PdPtGeSi in Pm by SevenNet-0 (machine-learned potential) => mean atomic volume 16.0 Å3/atom